With r2SCAN with HSE06 band edges, we obtain for interstitial W in HfZrO4 in Cmmm (remark: a lower state may be missing; spin-orbit coupling matters here, and is left out; less sure for a partly filled d or f shell; the host's gap may be too narrow) a (3+/2+) charge transition level above the VBM of 3.10 eV, a (3+/2+) charge transition level below the CBM of 2.20 eV, a (2+/+) charge transition level above the VBM of 3.57 eV, a (2+/+) charge transition level below the CBM of 1.73 eV, a (+/0) charge transition level above the VBM of 3.92 eV and a donor ionization energy (+/0) of 1.38 eV.
Calculations on an As atom occupying an O lattice site (As_O) in β-Ga2O3 in C2/m (Wyckoff position 4i, 3-fold coordinated by Ga, average bond length 1.87 Å) with DD-RSH-CAM (remark: an unsure finite-size correction; the host's gap may be too wide; this method missed its lab check) yield a (5+/+) charge transition level above the VBM of 3.31 eV and a (5+/+) charge transition level below the CBM of 2.43 eV.
With r²SCAN, we obtain for an extra Rh atom in amorphous SiO2 (mean over cells' lowest sites) (remark: not checked against measurements; a learned potential made the glass) a (2+/+) charge transition level above the VBM of 0.68 eV, a (+/0) charge transition level above the VBM of 3.35 eV and an acceptor ionization energy (0/−) of 4.49 eV.
Calculations on a vacancy of Se beside a vacancy of Se in the same plane in free-standing monolayer 2H-MoSe2 with rev-vdW-DF2 (remark: such values missed their lab check) yield a (−/2−) charge transition level above the VBM of 2.06 eV, a (−/2−) charge transition level below the CBM of -0.56 eV and a vacuum-aligned ε(-1/-2) of -3.48 eV.